We ran AM05 on TiC (titanium(IV) carbide) (Fm$\bar{3}$m, cubic) (on the lattice of HfC) and found that its bulk modulus is 101 GPa. Experimentally, unstrained TiC (cubic, Fm-3m) has a bulk modulus of 242 GPa (polycrystal, 293 K).